Computed values

Task: estimate the r2SCAN on HSE06 geometries result for the Be$_{Ga}$–As$_{N}$ complex in gallium mononitride (GaN) (charge 0, spin 1/2, about Cs symmetry, nucleus: Ga with 4 N at 1.94 to 1.95 Å, 4.77 Å from the atom with the most spin, mean of 2 alike).
Answer: net spin on the atom (in its Voronoi cell) 0.009 electrons